DFT results

| Formula | Theory | Remark | Result |
|---|---|---|---|
| amorphous In11Se89 | r2SCAN+rVV10 | a learned potential made the glass | density ρ 4.55 g/cm³ |
| a-Se0.58Ge0.28Sn0.14 | r2SCAN+rVV10 | a learned potential made the glass | density ρ 4.831 g/cm³; Young's modulus of elasticity 21.569 GPa; average coordination number Z 2.817; mean bond length ⟨d⟩ 2.523 Å; formation energy -0.247 eV atom⁻¹ |
| a-Hf0.54Ta0.28La0.18Ox | r2SCAN+rVV10 | a learned potential made the glass | density ρ 8.449 g/cm³; Young's modulus of elasticity 118.805 GPa; average number of nearest neighbors per cation 6.450; mean bond length ⟨d⟩ 2.166 Å; formation energy -3.546 eV atom⁻¹ |
| amorphous Ta52Ba19Ti17W12 oxide | r2SCAN+rVV10 | a learned potential made the glass | density ρ 6.50 g/cm³ |
| amorphous Hf56Si26La18 oxide | r2SCAN+rVV10 | a learned potential made the glass | density ρ 6.99 g/cm³ |
| a-S0.74Ga0.26 | r2SCAN+rVV10 | a learned potential made the glass | density ρ 2.80 g/cm³ |
| amorphous zinc tin indium oxide (Sn/(Zn+Sn+In) = 0.37, In/(Zn+Sn+In) = 0.25) | r2SCAN+rVV10 | a learned potential made the glass | density ρ 6.416 g/cm³; Young's modulus of elasticity 110.081 GPa; average number of nearest neighbors per cation 5.288; mean bond length ⟨d⟩ 2.073 Å; formation energy -1.719 eV atom⁻¹ |
| a-Nb0.49La0.38Ti0.13Ox | r2SCAN+rVV10 | a learned potential made the glass | density ρ 5.187 g/cm³; Young's modulus of elasticity 76.826 GPa; average number of nearest neighbors per cation 6.326; mean bond length ⟨d⟩ 2.207 Å; formation energy -3.287 eV atom⁻¹ |